| Compound | Case | Functional | Remark | Oxygen-17 quadrupolar coupling C_Q [MHz] |
|---|---|---|---|---|
| amorphous InGaZnO4 (cooled at 270 K/ps) | O atom (bonded to 3 In and 1 Zn; 2.80 Å from the defect) at interstitial H (charge -1; as H on metal; nearest metals In at 1.8 Å, Zn at 2.0 Å, Zn at 2.5 Å, Ga at 3.2 Å and Zn at 3.2 Å) | LAK on r2SCAN geometries | such values missed their lab check; a learned potential made the glass; usually not the lowest form at this charge; includes a lasting rearrangement of the glass | -1.54 |